Task: estimate the r2SCAN+D3(BJ) result for an ultrathin sheet of PtSe4 (P21/c, monoclinic) (2L).
Answer: average distance from each atom to its closest neighbor 2.379 Å, height difference Δz between the highest and lowest atoms 10.44 Å and average spacing between neighboring layers 6.624 Å